First-principles data

(Sr, Zr) co-substituted perovskite BaTiO3 (2 Sr on Ba sites and 2 Zr on Ti sites per 8 formula units), Cm structure, one quasi-random supercell, no external stress, pseudo-cubic axes a, b, c from shortest to longest by r²SCAN+rVV10 (remark: not checked against measurements; includes local shifts around the defects) -> mean polar off-centring of titanium along the a axis 0.068 angstrom, b component of the average Ti polar displacement 0.068 angstrom, average polar displacement of Ti along c 0.174 angstrom
(Ba, Hf) co-substituted perovskite SrTiO3 (6 Ba on Sr sites and 6 Hf on Ti sites per 8 formula units), Cm structure, one quasi-random supercell, no external stress, pseudo-cubic axes a, b, c from shortest to longest by LDA (remark: not checked against measurements; omits the quantum motion that keeps real SrTiO3 non-polar; includes local shifts around the defects) -> mean polar off-centring of titanium along the a axis 0.032 angstrom, b component of the average Ti polar displacement 0.032 angstrom, average polar displacement of Ti along c 0.143 angstrom